Simulation summary

Compound  System  Functional  Remark  Cl 2p3/2 core ionization energy (relative to the vacuum level of the surface with no adsorbate, calibrated using one experimental peak) [eV]
clean (-111)-oriented monoclinic HfO2 surface  Cl atom (bonded to Mo, and to Hf of the surface; Cl-Mo 2.69 Å, Cl-surface Hf 2.54 Å) of intact adsorbed MoOCl4, surface concentration Γ = 0.76 nm⁻²  HSE06 ΔSCF on r2SCAN+rVV10 geometries  its lab check passed, but had no case like this  203.54
Cl/Si(100)-(2×1) (1 ML, one Cl per dimer atom)  Cl atom (in Cl2S, which has no bond to the surface; bonded to S; one of 2 alike) of reacted SOCl2 (split into Cl2S (with no bond to the surface) and O (on Si)), surface concentration Γ = 0.85 nm⁻²  HSE06 ΔSCF on r2SCAN+rVV10 geometries  its lab check passed, but had no case like this; other products may be lower; less sure, as electrons probably drifted into a level that the hole pulls down  205.37